First-principles data

With DFT (LDA), we obtain for the (010) surface of Ga (Cmce) (7.6 Å film) (remark: doubtful) a DOS within ~0.2 eV of EF of 0.411 states/eV per atom. With DFT-PBE, we obtain for the (0001) surface of hcp Sc (P63/mmc) (5.2 Å film) a DOS within ~0.2 eV of EF of 2.997 states/eV per atom. Calculations on a (110)-oriented surface of cubic PbGe (F-43m) (slab thickness = 6.8 Å) with DFT-PBE yield a DOS within ~0.2 eV of EF of 0.439 states/eV per atom. Calculations on a (10-10)-oriented surface of trigonal WMo2 (P-3m1) (slab thickness = 3.8 Å) with DFT (LDA) yield a DOS within ~0.2 eV of EF of 1.085 states/eV per atom. With DFT-PBE, we obtain for a (010)-oriented surface of C54-TiSi2 (slab thickness = 4.1 Å) a DOS within ~0.2 eV of EF of 0.738 states/eV per atom. Calculations on monoclinic Sn3Te2 (P21/m) with DFT-PBE yield a DOS within ~0.2 eV of EF of 0.351 states/eV per atom. With PBEsol+D3(BJ), we obtain for a thin (100)-oriented layer of MgSn (thickness ≈ 11 Å, indices referred to the ordered cell) a DOS within ~0.2 eV of EF of 0.432 states/eV per atom. With LDA (VWN), we obtain for Cu3Au-type VPt3 a DOS within ~0.2 eV of EF of 1.141 states/eV per atom, a spin polarisation in the vicinity of the Fermi level of 75.47 % and a maximum site-projected spin moment of 1.319 Bohr magnetons. Experimentally, VPt3 (phase not stated) has an ordered moment of 1 μB (for V, 1.7 K, atomically ordered). With DFT (r2SCAN), we obtain for SiAl2 (P-3m1) a DOS within ~0.2 eV of EF of 0.373 states/eV per atom and a Fermi-surface average of vF of 14.32 10⁵ m/s. Calculations on CoCu (P-6m2) with DFT-PBEsol yield a DOS within ~0.2 eV of EF of 1.035 states/eV per atom, a Fermi-surface average of vF of 3.121 10⁵ m/s, a spin polarisation in the vicinity of the Fermi level of -67.29 %, a maximum site-projected spin moment of 1.619 Bohr magnetons, a modulus of rigidity (Hill average) of 72.97 GPa and a VRH Young's modulus of 194.7 GPa. Calculations on the (010) surface of Hf4CN (Cmmm) (15.1 Å film) with DFT-PBE yield a DOS within ~0.2 eV of EF of 0.600 states/eV per atom. With DFT (LDA), we obtain for a (010)-oriented surface of monoclinic PbSi3CGe3 (Cm) (slab thickness = 3.8 Å) (remark: doubtful) a DOS within ~0.2 eV of EF of 0.358 states/eV per atom.